{"formula": "Ga-Zn-O in the amorphous phase (Ga:Zn at. ratio 2:1)", "case": "Ga atom (bonded to 5 O at 1.84 to 2.00 Å), quenched sample no. 8, free of defects", "xc": "LAK on r2SCAN geometries", "remark": "such values missed their lab check; a learned potential made the glass", "⁷¹Ga quadrupole coupling constant (C_Q) [MHz]": 15.0}
{"formula": "In-Ga-O in the amorphous phase (In:Ga at. ratio 1:5)", "case": "Ga atom (bonded to 4 O; 3.62 Å from the defect) at interstitial H (charge -1; as a hydroxyl; nearest metals Ga at 2.3 Å, Ga at 2.8 Å, Ga at 2.8 Å, Ga at 2.8 Å and Ga at 3.2 Å)", "xc": "r2SCAN", "remark": "such values missed their lab check; a learned potential made the glass; the structure isn't a minimum in HSE06; metals trap two of the electrons, and in HSE06 such forms are almost never as stable as charge +1; the sign means little, as η is near 1", "⁷¹Ga quadrupole coupling constant (C_Q) [MHz]": 26.0, "quadrupolar asymmetry": 0.94}